{"formula": "4H-SiC", "case": "point defect Au_Si, 4H polytype, charge state -1, S = 1, hexagonal Si site, approximately Cs symmetry", "xc": "DD-PBE0 on HSE06 geometries", "remark": "the ground state is unsure", "N↑ − N↓ summed over all Au atoms [electrons]": 0.45, "N↑ − N↓ summed over all C atoms [electrons]": 1.35, "N↑ − N↓ summed over all Si atoms [electrons]": 0.20}
{"formula": "Si-I", "case": "Sn_Si–Au_Si center, net charge +1, S = 1 spin state, roughly trigonal (C_3v)", "xc": "DFT-HSE06", "remark": "the ground state is unsure", "N↑ − N↓ summed over all Au atoms [electrons]": 0.32, "N↑ − N↓ summed over all Si atoms [electrons]": 1.67, "N↑ − N↓ summed over all Sn atoms [electrons]": 0.01}